Calculated properties

Crystal & Space group & System & Functional & Remark & Result \\
\hline
HfSr$_2$GeO$_6$ & Fm-3m & - & r²SCAN+D3(BJ)-ATM & - & lowest ω$_{opt}$(Γ) (< 0 if imaginary) -82.59 cm⁻¹; average electronic part of the relative permittivity 4.000; direction-averaged n(0) 2.000; optical anisotropy Δn (n$_e$ − n$_o$) 0.000 \\
Al$_2$Cu$_3$ & C2/m & (001) in-plane biaxial strain of +1.5% & PBE & - & density of states within about 0.2 eV of the Fermi energy 0.200 states/eV per atom \\
Ru$_3$NbZr$_2$Si$_3$ & Amm2 & under uniaxial strain of -3% in the [010] direction & PBEsol & - & density of states within about 0.2 eV of the Fermi energy 0.588 states/eV per atom; energy relative to the unstrained structure 10.81 meV atom⁻¹; uniaxial normal stress (compression negative) -7.664 GPa \\
MoWS$_2$Se$_2$ & - & 2D sheet, uniaxial ε = +3.2% along the shortest lattice translation & PBE & - & IP 5.52 eV \\
Sn$_2$OH$_2$ & C2/m & +1.5% (010) biaxial strain, out-of-plane dimension fixed & HSE06@PBE & - & calculated smallest direct gap 0.795 eV \\
HfZrS2Se2 & - & sheet, -1% biaxial strain in its plane & PBE & - & electron affinity (EA) 5.29 eV \\
SrBaNBr & R3m & - & PBEsol & doubtful & hole conductivity effective mass (directional harmonic mean) 6.121 m₀ \\
B2 MgAu & Pm-3m & - & PBEsol & without LO-TO splitting & maximum zone-center phonon frequency (no LO-TO splitting) 206 cm⁻¹ \\
Si4C3Ge & P-43m & - & PBE+D3(BJ) & - & lowest ω$_{opt}$(Γ) (< 0 if imaginary) 204.2 cm⁻¹ \\
W$_5$Ta$_3$ & Pmmm & - & MACE-MPA-0 (machine-learned potential) & - & G$_{Hill}$ 114.6 GPa; E$_{VRH}$ 307.4 GPa; VRH Poisson's ratio 0.341; longitudinal sound velocity v$_l$ (polycrystalline) 5.118 km/s; polycrystalline shear wave velocity 2.515 km/s; θ$_D$ from elastic constants 328.7 K \\
BiCuLuI & P3m1 & - & PET-OMat-S+D3(BJ) (machine-learned potential) & - & elastic constant C$_{44}$ 2.78 GPa \\
Ga5P2Bi3 & Imm2 & -4.5% biaxial strain in the (100) plane & r2SCAN & doubtful & density of states within about 0.2 eV of the Fermi energy 0.070 states/eV per atom \\